Simulation summary

Crystal; Case; Method; Remark; Result
periodic (110) heterostructure of alternating B1-phase MgO and ZnO layers; 3 and 1 cation planes in turn, stress-free, space group Pmmm; PBEsol; not checked against measurements; "lowest non-acoustic phonon frequency at the gamma point (16-atom cell, LO-TO splitting omitted) 146 cm⁻¹; maximum optical phonon frequency at Γ (16-atom cell, LO–TO splitting neglected) 566 cm⁻¹"
perovskite SrTiO₃ with 1 Sr replaced by Nd and 1 Ti by Al in a supercell of 8 formula units; one quasi-random cell, stress-free, space group P1; PBEsol; not checked against measurements; "lowest non-acoustic phonon frequency at the gamma point (40-atom cell, LO-TO splitting omitted) 29 cm⁻¹; maximum optical phonon frequency at Γ (40-atom cell, LO–TO splitting neglected) 818 cm⁻¹"
perovskite CaTiO₃ with 1 Ca replaced by Na and 1 Ti by Ta in a supercell of 8 formula units; one quasi-random cell, stress-free, space group P1; PBEsol; not checked against measurements; "lowest non-acoustic phonon frequency at the gamma point (40-atom cell, LO-TO splitting omitted) 50 cm⁻¹; maximum optical phonon frequency at Γ (40-atom cell, LO–TO splitting neglected) 845 cm⁻¹"
perovskite CaTiO3 with 1 Mg for Ti and 1 W for Ti in 8 formula units; lowest arrangement found, stress-free, space group P1; PBEsol; not checked against measurements; "lowest non-acoustic phonon frequency at the gamma point (40-atom cell, LO-TO splitting omitted) 49 cm⁻¹; maximum optical phonon frequency at Γ (40-atom cell, LO–TO splitting neglected) 849 cm⁻¹"
16-formula-unit anatase TiO₂ cell containing 1 substitutional In_Ti and 1 interstitial Li_i; lowest arrangement found, stress-free, space group P1; PBEsol; "not checked against measurements; functionals give different space groups"; "lowest non-acoustic phonon frequency at the gamma point (49-atom cell, LO-TO splitting omitted) 60 cm⁻¹; maximum optical phonon frequency at Γ (49-atom cell, LO–TO splitting neglected) 813 cm⁻¹"